DFT results

According to r2SCAN+SOC, cubic lutetium hydride oxide (LuHO) [F-43m] has a valence spin splitting of 14 meV and a conduction spin splitting of 2 meV.
At the r2SCAN+SOC level, monoclinic Tl<sub>2</sub>ZnBr<sub>3</sub>Cl [P2<sub>1</sub>/m] shows a valence spin splitting of 0.00 meV, a valence spin splitting coefficient α of 0.00 eV Å, a conduction spin splitting of 0.00 meV and a conduction spin splitting coefficient α of 0.00 eV Å.
According to r2SCAN+SOC, Sr2Ge [Fm-3m] has a valence spin splitting of 0.00 meV, a valence spin splitting coefficient α of 0.00 eV Å, a conduction spin splitting of 0.00 meV and a conduction spin splitting coefficient α of 0.00 eV Å.
According to r2SCAN+SOC, monoclinic BaTa(BF<sub>4</sub>)F<sub>6</sub> [P2/c] has a valence spin splitting of 0.00 meV, a valence spin splitting coefficient α of 0.00 eV Å, a conduction spin splitting of 0.00 meV and a conduction spin splitting coefficient α of 0.00 eV Å.
At the r2SCAN+SOC level, cubic MgInF<sub>3</sub> [Pm-3m] shows a valence spin splitting of 0.00 meV, a valence spin splitting coefficient α of 0.00 eV Å, a conduction spin splitting of 0.00 meV and a conduction spin splitting coefficient α of 0.00 eV Å.
According to r2SCAN+SOC, orthorhombic germanium(II) fluoride (GeF<sub>2</sub>) [Pnma] has a valence spin splitting of 0.00 meV, a valence spin splitting coefficient α of 0.00 eV Å, a conduction spin splitting of 0.00 meV and a conduction spin splitting coefficient α of 0.00 eV Å.
At the r2SCAN+SOC level, scheelite-type lithium scandium tetrafluoride shows a valence spin splitting of 0.00 meV, a valence spin splitting coefficient α of 0.00 eV Å, a conduction spin splitting of 0.00 meV and a conduction spin splitting coefficient α of 0.00 eV Å.
At the r2SCAN+SOC level, monoclinic ammonium lithium monofluorophosphate (NH<sub>4</sub>LiPO<sub>3</sub>F) [P2<sub>1</sub>/c] shows a valence spin splitting of 0.00 meV, a valence spin splitting coefficient α of 0.00 eV Å, a conduction spin splitting of 0.00 meV and a conduction spin splitting coefficient α of 0.00 eV Å.
According to r2SCAN+SOC, K2Ga2O(PO4)2 [P-1] has a valence spin splitting of 0.00 meV, a valence spin splitting coefficient α of 0.00 eV Å, a conduction spin splitting of 0.00 meV and a conduction spin splitting coefficient α of 0.00 eV Å.
At the r2SCAN+SOC level, tetragonal thallium gallium selenide (TlGaSe<sub>2</sub>) [I4/mcm] shows a valence spin splitting of 0.00 meV, a valence spin splitting coefficient α of 0.00 eV Å, a conduction spin splitting of 0.00 meV and a conduction spin splitting coefficient α of 0.00 eV Å.
According to r2SCAN+SOC, cubic ye'elimite (Ca4Al6O12(SO4)) [I-43m] has a valence spin splitting of 0.00 meV and a conduction spin splitting of 0.00 meV.
At the r2SCAN+SOC level, triclinic C<sub>10</sub>H<sub>8</sub>Cl<sub>2</sub>Cu<sub>2</sub>N<sub>2</sub> [P-1] shows a valence spin splitting of 0.00 meV, a valence spin splitting coefficient α of 0.00 eV Å, a conduction spin splitting of 0.00 meV and a conduction spin splitting coefficient α of 0.00 eV Å.